compound	case	theory	remark	result
the gas-phase reaction AsCl3 → AsCl2 + Cl	-	ωB97M-V//PBE0-D3(BJ)	-	bond dissociation enthalpy at 298 K 305.9 kJ/mol; Gibbs energy of reaction at 298 K and 1 bar 265 kJ/mol; Gibbs energy of reaction at 500 K and 1 bar 236 kJ/mol; Gibbs energy of reaction at 700 K and 1 bar 208 kJ/mol
gas-phase reaction AlMe3(AsH3) → AlMe3 + AsH3	-	r²SCAN-D4//PBE0-D3(BJ)	this method missed its lab check	bond dissociation enthalpy at 298 K 32.5 kJ/mol
gas-phase reaction RuCp(dmpd) → RuCp + dmpd	dmpd: 2,4-dimethylpentadienyl	ωB97M-V//PBE0-D3(BJ)	not checked against measurements; unsure, as CCSD(T) disagrees	bond dissociation enthalpy at 298 K 500.0 kJ/mol; Gibbs energy of reaction at 298 K and 1 bar 434 kJ/mol; Gibbs energy of reaction at 500 K and 1 bar 390 kJ/mol; Gibbs energy of reaction at 700 K and 1 bar 346 kJ/mol
gas-phase reaction Mg(SiH3)Cl → MgCl + SiH3	-	ωB97M-V//PBE0-D3(BJ)	not checked against measurements	bond dissociation enthalpy at 298 K 256.3 kJ/mol; Gibbs energy of reaction at 298 K and 1 bar 214 kJ/mol; Gibbs energy of reaction at 500 K and 1 bar 184 kJ/mol; Gibbs energy of reaction at 700 K and 1 bar 155 kJ/mol
the gas-phase reaction TeH(nPr) → TeH + nPr	-	CCSD(T)//PBE0-D3(BJ)	spin-orbit coupling is treated only roughly	bond dissociation enthalpy at 298 K 218.2 kJ/mol
gas-phase reaction Bi(OtBu)3 → Bi(OtBu)2 + OtBu	-	ωB97M-V//PBE0-D3(BJ)	not checked against measurements	bond dissociation enthalpy at 298 K 273.0 kJ/mol; Gibbs energy of reaction at 298 K and 1 bar 213 kJ/mol; Gibbs energy of reaction at 500 K and 1 bar 169 kJ/mol; Gibbs energy of reaction at 700 K and 1 bar 126 kJ/mol
gas-phase reaction HfCl3(acac) → HfCl3 + acac	acac: acetylacetonato	PBE0-D3(BJ)	not checked against measurements	bond dissociation enthalpy at 298 K 519.2 kJ/mol; reaction entropy at 298 K and 1 bar 204 J/(mol K)
gas-phase reaction GaH3(thf) → GaH3 + THF	thf: tetrahydrofuran	ωB97M-V//PBE0-D3(BJ)	this method missed its lab check	bond dissociation enthalpy at 298 K 68.6 kJ/mol; Gibbs energy of reaction at 298 K and 1 bar 30 kJ/mol; Gibbs energy of reaction at 500 K and 1 bar 2 kJ/mol; Gibbs energy of reaction at 700 K and 1 bar -24 kJ/mol